Computed values

Formula; Space group; Case; Functional; Result
La₃Ru₂Sn₃; C2/m, no. 12; (100) surface; DFT-r2SCAN; surface energy 0.64 J m⁻²
AsBi₂S₂; P1̄, no. 2; -; DFT-HSE06; "calculated minimum direct band gap 1.26 eV; calculated E_g (with SOC) 0.47 eV"